DFT results

r2SCAN run on CaAu4Al8Si [P4mm], silver substitutional on gold (site 4 of 4), substituted fraction x = 1/8 finished: energy of substitution = 1.21 eV
PBEsol+DMFT run on NiPd4Ag3 [Fmmm] finished: largest screened d-shell local moment in the paramagnetic phase = 0.858 μB, largest equal-time local magnetic moment of any d shell = 1.041 μB
r2SCAN+D3(BJ) run on Cs2PdAuO4 [Amm2] finished: calculated bandgap = 0.00 eV
revTPSS run on (11-20) Na4HgP2 surface [R-3m], 9.9 Å thin film finished: ionization energy = 3.49 eV